- Ca2LaSiN [P4/mmm, no. 123]: r²SCAN elastic constant C11 145 GPa, elastic constant C12 29.9 GPa, elastic constant C13 32.1 GPa, elastic constant C33 159 GPa, elastic constant C44 51.2 GPa, elastic constant C66 56.7 GPa